lanthanum aluminum silicide (LaAl₂Si₂) [#164] was studied in time-dependent r2SCAN, where its main peak position of the TDDFT energy-loss function equals 15.0 eV.
Within time-dependent r2SCAN, ruthenium monoarsenide (RuAs) [#194] is found to have a main peak position of the TDDFT energy-loss function of 23.7 eV.
Al₃BS₆ [#7] was studied in time-dependent r2SCAN, where its main peak position of the TDDFT energy-loss function equals 19.5 eV.
Within time-dependent r2SCAN, elemental silicon (Si) [#206] is found to have a main peak position of the TDDFT energy-loss function of 17.5 eV.
Within time-dependent r2SCAN, Ir₄Cu intermetallic [#166] is found to have a main peak position of the TDDFT energy-loss function of 33.7 eV.
Within time-dependent r2SCAN, gadolinium disilicate (Gd₂Si₂O₇) [#14] is found to have a main peak position of the TDDFT energy-loss function of 34.6 eV.
Within time-dependent r2SCAN, molybdenum osmium carbide (Mo₂Os₇C) [#187] is found to have a main peak position of the TDDFT energy-loss function of 30.1 eV.
Within time-dependent r2SCAN, Re₈BC [#187] is found to have a main peak position of the TDDFT energy-loss function of 28.7 eV.